DFT results

r2SCAN meta-GGA run on tetragonal HfTiFe2Rh2Al2 [P-4m2], 57Fe Mössbauer spectrum finished: δ_IS (Fe, rel. to α-Fe) = 0.24 mm/s, Mössbauer quadrupole splitting of iron = -0.05 mm/s, main component V_zz of the EFG tensor at Fe = -0.29 ×10²¹ V/m², asymmetry parameter of the electric field gradient at Fe = 0.77
r²SCAN+rVV10 run on orthorhombic C18H10FeN6Pd [Pnnm], 57Fe Mössbauer spectrum finished: δ_IS (Fe, rel. to α-Fe) = 0.27 mm/s, Mössbauer quadrupole splitting of iron = -0.42 mm/s, main component V_zz of the EFG tensor at Fe = -2.30 ×10²¹ V/m², asymmetry parameter of the electric field gradient at Fe = 0.80
r2SCAN meta-GGA run on cubic FeNi [Fd-3m], 57Fe Mössbauer spectrum finished: δ_IS (Fe, rel. to α-Fe) = 0.03 mm/s, Mössbauer quadrupole splitting of iron = 0.00 mm/s, integrated spin magnetisation in the sphere centred on the iron site = 2.93 μB
r2SCAN meta-GGA run on TiTaMnFe [F-43m], 57Fe Mössbauer spectrum finished: δ_IS (Fe, rel. to α-Fe) = -0.26 mm/s, Mössbauer quadrupole splitting of iron = 0.00 mm/s
r2SCAN meta-GGA run on monoclinic FeNiP6 [C2/m], 57Fe Mössbauer spectrum finished: δ_IS (Fe, rel. to α-Fe) = -0.08 mm/s, Mössbauer quadrupole splitting of iron = -0.44 mm/s, main component V_zz of the EFG tensor at Fe = -2.62 ×10²¹ V/m², asymmetry parameter of the electric field gradient at Fe = 0.18
r2SCAN meta-GGA run on monoclinic FeSi3 [P21/m], 57Fe Mössbauer spectrum finished: δ_IS (Fe, rel. to α-Fe) = 0.05 mm/s, Mössbauer quadrupole splitting of iron = 0.72 mm/s, main component V_zz of the EFG tensor at Fe = 3.78 ×10²¹ V/m², asymmetry parameter of the electric field gradient at Fe = 0.94
r2SCAN meta-GGA run on tetragonal Zr2FePdBi2 [I-42d], 57Fe Mössbauer spectrum finished: δ_IS (Fe, rel. to α-Fe) = 0.25 mm/s, Mössbauer quadrupole splitting of iron = 0.07 mm/s, main component V_zz of the EFG tensor at Fe = 0.43 ×10²¹ V/m², asymmetry parameter of the electric field gradient at Fe = 0.00
r2SCAN meta-GGA run on trigonal BaFeCd2H8 [P-3m1], 57Fe Mössbauer spectrum finished: δ_IS (Fe, rel. to α-Fe) = 0.06 mm/s, Mössbauer quadrupole splitting of iron = -0.27 mm/s, main component V_zz of the EFG tensor at Fe = -1.62 ×10²¹ V/m², asymmetry parameter of the electric field gradient at Fe = 0.00
r2SCAN meta-GGA run on hexagonal Zr3Ta3FeGa2 [P-62m], 57Fe Mössbauer spectrum finished: δ_IS (Fe, rel. to α-Fe) = -0.60 mm/s, Mössbauer quadrupole splitting of iron = 1.39 mm/s, main component V_zz of the EFG tensor at Fe = 8.34 ×10²¹ V/m², asymmetry parameter of the electric field gradient at Fe = 0.00
r²SCAN+rVV10 run on monoclinic Fe2HBr8 [C2/m], 57Fe Mössbauer spectrum finished: δ_IS (Fe, rel. to α-Fe) = 0.26 mm/s, Mössbauer quadrupole splitting of iron = 0.49 mm/s, main component V_zz of the EFG tensor at Fe = 2.97 ×10²¹ V/m², asymmetry parameter of the electric field gradient at Fe = 0.11, integrated spin magnetisation in the sphere centred on the iron site = 3.61 μB
r2SCAN meta-GGA run on monoclinic FeSiP6 [C2/m], 57Fe Mössbauer spectrum finished: δ_IS (Fe, rel. to α-Fe) = 0.05 mm/s, Mössbauer quadrupole splitting of iron = 0.35 mm/s, main component V_zz of the EFG tensor at Fe = 1.94 ×10²¹ V/m², asymmetry parameter of the electric field gradient at Fe = 0.78
r²SCAN+rVV10 run on monoclinic CsZnFe2Cl8 [C2/m], 57Fe Mössbauer spectrum finished: δ_IS (Fe, rel. to α-Fe) = 0.56 mm/s, Mössbauer quadrupole splitting of iron = 1.53 mm/s, main component V_zz of the EFG tensor at Fe = 8.93 ×10²¹ V/m², asymmetry parameter of the electric field gradient at Fe = 0.41, integrated spin magnetisation in the sphere centred on the iron site = 3.63 μB
r²SCAN+rVV10 run on monoclinic C20H18FeO [P21], 57Fe Mössbauer spectrum finished: δ_IS (Fe, rel. to α-Fe) = 0.39 mm/s, Mössbauer quadrupole splitting of iron = 1.93 mm/s, main component V_zz of the EFG tensor at Fe = 11.6 ×10²¹ V/m², asymmetry parameter of the electric field gradient at Fe = 0.05
r2SCAN meta-GGA run on K2FeC4O4 [Fddd], 57Fe Mössbauer spectrum finished: δ_IS (Fe, rel. to α-Fe) = -0.44 mm/s, Mössbauer quadrupole splitting of iron = 0.22 mm/s, main component V_zz of the EFG tensor at Fe = 1.31 ×10²¹ V/m², asymmetry parameter of the electric field gradient at Fe = 0.19
r²SCAN+rVV10 run on C18H34B2FeN2 [P-1], 57Fe Mössbauer spectrum finished: δ_IS (Fe, rel. to α-Fe) = 0.40 mm/s, Mössbauer quadrupole splitting of iron = 1.94 mm/s, main component V_zz of the EFG tensor at Fe = 11.7 ×10²¹ V/m², asymmetry parameter of the electric field gradient at Fe = 0.05
r2SCAN meta-GGA run on trigonal KFeInH6 [P312], 57Fe Mössbauer spectrum finished: δ_IS (Fe, rel. to α-Fe) = 0.07 mm/s, Mössbauer quadrupole splitting of iron = 0.13 mm/s, main component V_zz of the EFG tensor at Fe = 0.77 ×10²¹ V/m², asymmetry parameter of the electric field gradient at Fe = 0.00